Calculated properties

hafnium zirconium carbide (HfZr2C2) (R-3m) was studied in PET-MAD-S 1.6 (machine-learned potential), where its B_0 equals 121 GPa.
Within DFT-PBEsol, the Au-Ni-Zn compound AuNi2Zn (I-4m2) is found to have a B_0 of 186 GPa.
the Ag-Zn-In compound Ag2ZnIn (R3m) was studied in DFT-PBEsol, where its B_0 equals 71 GPa.
MoGe2C3 (P3m1) was studied in PET-OMat-S (machine-learned potential), where its B_0 equals 176 GPa.